Calculated properties

DFT (PBEsol) run on intermetallic CaTlSn4 (Immm, No. 71) finished: electronic DOS in a window of about ±0.2 eV centered on the Fermi energy = 0.494 states/eV per atom
HSE06 hybrid DFT run on yttrium cobalt copper sulfide (Y4CoCuS2) (Amm2, No. 38), +3% biaxial strain in the (001) plane finished: electronic DOS in a window of about ±0.2 eV centered on the Fermi energy = 0.409 states/eV per atom
r2SCAN meta-GGA run on intermetallic Zr3V (Cmcm, No. 63), on the lattice of Nb3V finished: electronic DOS in a window of about ±0.2 eV centered on the Fermi energy = 1.162 states/eV per atom
r2SCAN+SOC run on titanium molybdenum germanide (Ti2MoGe6) (C222, No. 21) finished: electronic DOS in a window of about ±0.2 eV centered on the Fermi energy = 0.311 states/eV per atom
r2SCAN meta-GGA run on Ta2WMo6 (C2/m), +2% uniaxial strain along [001] finished: electronic DOS in a window of about ±0.2 eV centered on the Fermi energy = 0.460 states/eV per atom, strain energy Es = 5.916 meV/atom, uniaxial normal stress (compression negative) = 5.921 GPa
DFT (PBEsol) run on AlHS (P-6m2, No. 187) finished: electronic DOS in a window of about ±0.2 eV centered on the Fermi energy = 0.163 states/eV per atom, average Fermi velocity = 7.683 10⁵ m/s
LAK run on strontium palladium arsenide (SrPdAs) (P-6m2, No. 187) (remark: doubtful: the average over energy may be far from the value at the Fermi level itself, and can even change the other way) finished: electronic DOS in a window of about ±0.2 eV centered on the Fermi energy = 0.479 states/eV per atom
DFT (PBEsol) run on purple plague (Al2Au) (Fm-3m, No. 225), +1% uniaxial strain along [110] finished: electronic DOS in a window of about ±0.2 eV centered on the Fermi energy = 0.304 states/eV per atom, average Fermi velocity = 10.85 10⁵ m/s, strain energy Es = 0.511 meV/atom, uniaxial normal stress (compression negative) = 0.956 GPa
DFT (PBEsol) run on HfTiAg (I4mm) finished: electronic DOS in a window of about ±0.2 eV centered on the Fermi energy = 0.514 states/eV per atom, average Fermi velocity = 3.958 10⁵ m/s
r2SCAN meta-GGA run on zinc tin arsenide (ZnSnAs2) (Cm, No. 8) finished: electronic DOS in a window of about ±0.2 eV centered on the Fermi energy = 0.031 states/eV per atom
DFT (PBEsol) run on intermetallic RuIr4Ni (Amm2, No. 38), on the lattice of RuCo4Ni finished: electronic DOS in a window of about ±0.2 eV centered on the Fermi energy = 0.963 states/eV per atom
r2SCAN meta-GGA run on cerium iridium palladium silicide (Ce2Ir3PdSi4) (P-4m2, No. 115) (remark: doubtful: the average over energy may be far from the value at the Fermi level itself, and can even change the other way) finished: electronic DOS in a window of about ±0.2 eV centered on the Fermi energy = 0.778 states/eV per atom
r2SCAN meta-GGA run on scandium aluminum boride (ScAl2B6) (P6/mmm, No. 191) finished: electronic DOS in a window of about ±0.2 eV centered on the Fermi energy = 0.173 states/eV per atom
rMGGAC run on C2N2V3W (P-6m2, No. 187) (remark: doubtful: the run may have ended in a false, metastable or unconverged electronic or spin state) finished: electronic DOS in a window of about ±0.2 eV centered on the Fermi energy = 0.558 states/eV per atom, spin polarization near EF = -40.90 %, highest spin moment of any atom = 0.404 μ_B
DFT (PBEsol) run on intermetallic TiPt3Li2 (Cmmm, No. 65) finished: electronic DOS in a window of about ±0.2 eV centered on the Fermi energy = 0.324 states/eV per atom, VRH shear modulus G = 64.93 GPa, modulus of elasticity (Hill average) = 170.5 GPa, Poisson's ratio (Hill) = 0.313, longitudinal sound speed in the polycrystalline material = 4.250 km s⁻¹, speed of sound (shear waves, polycrystal) = 2.218 km s⁻¹
r2SCAN meta-GGA run on intermetallic RuIr2AgCu4 (R-3m, No. 166), on the lattice of RuNi2AgCu4 finished: electronic DOS in a window of about ±0.2 eV centered on the Fermi energy = 1.070 states/eV per atom